First-principles data

rev-vdW-DF2//r2SCAN+rVV10 run on CuCl2(001), reaction Cu(TMEDA)* + 2 Cl* → Cu vacancy + CuCl2(TMEDA)(g) (TMEDA = tetramethylethylenediamine) at a top Cu atom (originally bonded to 4 Cl), A = 1.67 nm² per surface cell (remark: not checked against measurements; a lower magnetic state may exist; a state may be metastable; its electronic state is in doubt) finished: ΔE_des of the etch product = 2.36 eV